- SiF₄_ad on the Si termination of tetragonal WSi₂(112) already bearing F adatoms at an areal density of 9.6 nm⁻², 1.24 nm² cell: rev-vdW-DF2 (remark: the surface itself rearranges; may include a further rebuilding of the surface) longest F-Si bond length in the adsorbate 1.59 angstrom